Calculated properties

NaBiF4 in R-3m, No. 166
functional: r²SCAN
lattice parameter a: 4.062 angstrom
lattice parameter c: 18.66 angstrom

SnRuSr$_2$O$_6$ in I4/m, #87, Al$_\text{Sn}$, 1 in 4
functional: GGA-PBEsol
DOS within ~0.4 eV of E$_F$: 0.329 states/eV per atom
spin polarization around the Fermi energy: -73.76 %
total magnetization of the cell: 9 Bohr magnetons
max. atomic spin moment m$_s$: 1.169 Bohr magnetons